Q: What does r²SCAN with semicore states give for a Ga atom (bonded to 4 O at 1.79 to 1.89 Å) (the lower in coupling of 2 such) in amorphous InGaZnO4 cooled from the melt at 270 K/ps (quenched structure 2, no defects) (remark: such values missed their lab check; a learned potential made the glass)?
A: The ⁷¹Ga quadrupole coupling constant (C_Q) is 17.6 MHz.